Computed values

We ran a dielectric-dependent hybrid+SOC on the interface of PbHfO3 with KTaO3, strained to KTaO3 (001) (remark: this method failed a lab check: barrier for electrons) and found that its band offset CBM(second layer) − CBM(first layer) is -0.174 eV.

We ran r2SCAN with HSE06 band edges on the In2AsP(110)–Er interface (remark: this method failed a lab check: a barrier's change between two contacts on one III–V crystal; this method failed a lab check: a barrier's change between two nitrides or other such compounds on Si or Ge; 4f levels left out) and found that its Ec − EF at the interface is -0.04 eV and its EF − Ev at the interface is 0.79 eV.

We ran DFT-r2SCAN on crystalline Ta3HfC4 deposited on HfO2 (remark: a learned potential made the glass) and found that its work function of the separated electrode is 3.343 eV and its rigid work of separation is 2.078 J/m².

We ran r2SCAN+rVV10 on Pt(111) on TiSi-ended Ti5Si3(0001) (Mn5Si3 structure) (remark: this method failed its lab check) and found that its interfacial work of separation is 4.95 J/m², its adhesion work (no more than twice the surface energy of the metal) is 4.20 J/m² and its Young–Dupré contact angle is 0 °.

We ran r2SCAN+rVV10 on P6/mmm YSi2(10-11) on Pm-3m Sr3SnO(100) and found that its interfacial work of separation is 1.34 J/m², its shortest film–substrate distance is 3.05 Å and its contact potential across the interface is 1.16 eV.

When a La2BiO2(101) [I4/mmm]/LaOF(101) [P4/nmm] stack is calculated with r2SCAN+rVV10 (remark: this method failed a lab check: work of separation), the interfacial work of separation is 0.92 J/m².

When the interface of ZnMgS (Zn content 87.5%) with ZnCdS (Zn content 31.25%), strained to Zn0.5625Mg0.4375S (001) is calculated with HSE06+SOC, the band offset CBM(second layer) − CBM(first layer) is -0.893 eV, the band offset VBM(first layer) − VBM(second layer) is -0.150 eV, the calculated Eg(first layer) is 3.351 eV and the calculated Eg(second layer) is 2.308 eV.

When an In(101) [I4/mmm]/InGa3N4(010) [Cm] [wurtzite (11-20)] stack is calculated with r2SCAN+rVV10 (remark: this method failed a lab check: work of separation), the interfacial work of separation is 1.31 J/m².

When a ScPt3(110) [Pm-3m]/CdO(100) [Fm-3m] stack is calculated with r2SCAN+rVV10, the shortest film–substrate distance is 2.01 Å and the interface dipole potential is -0.02 eV.

We ran r2SCAN+rVV10 with HSE06 band edges on ZnS(110) [F-43m]/BN(110) [F-43m] and found that its band offset VBM(film) − VBM(substrate) is 0.86 eV and its band offset CBM(film) − CBM(substrate) is -1.53 eV.

When a WTe2/WSi2N4 van der Waals heterostructure is calculated with r2SCAN+rVV10 with HSE06 band edges (remark: this method failed a lab check: barrier for holes), the band offset VBM(bottom layer) − VBM(top layer) is -1.024 eV.

When the interface of MgS0.25Se0.6875Te0.0625 with InP, strained to InP (110) is calculated with HSE06+SOC (remark: this method failed a lab check: barrier for electrons), the band offset CBM(second layer) − CBM(first layer) is -0.724 eV.

We ran r2SCAN+rVV10 on a Ni2B(101) [I4/mcm]/TaN(100) [Fm-3m] stack and found that its interfacial work of separation is 3.63 J/m², its shortest film–substrate distance is 2.02 Å and its contact potential across the interface is 2.03 eV.

When the ZnO(10-10)–InP3 interface is calculated with DFT-r2SCAN, the interfacial energy is 1.03 J/m².

When a CoO(100) [Fm-3m]/Al4CO4(010) [Cmc2_1] stack is calculated with r2SCAN+rVV10, the interfacial work of separation is 0.93 J/m², the shortest film–substrate distance is 1.84 Å and the interface dipole potential is -0.45 eV.

We ran DFT-r2SCAN on the Si(111)–Ni3Si interface and found that its interfacial energy is 0.60 J/m².